BiGa2Ca in P4/mmm, no. 123
functional: r2SCAN
mean Bader basin volume (Ca): 14.1 Å³
mean Bader basin volume (Ga): 24.4 Å³
mean Bader basin volume (Bi): 33.8 Å³

InAu5 in C2/m, no. 12
functional: r2SCAN
mean interband ε2 from 800 to 2500 nm: 20

Sn2PtPd9 in P4/mmm, no. 123
functional: r2SCAN
colour CIELAB (L*): 83
colour CIELAB (a*): 2
colour CIELAB (b*): 3
colour CIELAB (C*): 3

Ir3Hf2Mg in P4/mmm, no. 123
functional: r2SCAN
colour CIELAB (L*): 77
colour CIELAB (a*): 5
colour CIELAB (b*): 8
colour CIELAB (C*): 9

HgMg2Ge in Fm-3m, no. 225
functional: HSE06
calculated band gap: 0.00 eV

RhSr6Na2 in Fm-3m, no. 225
functional: r2SCAN
absorption of a small sphere in water (400 to 700 nm): 63 μm²/μm³
absorption of a small sphere in water (700 to 1350 nm): 8.3 μm²/μm³

Ga3Pt4CrSr2 in P-4m2, no. 115
functional: r2SCAN
energy of formation: -0.82 eV/atom

Ga6Ho in P4/nbm, no. 125
functional: r2SCAN
states at the Fermi level: 0.15 per eV per atom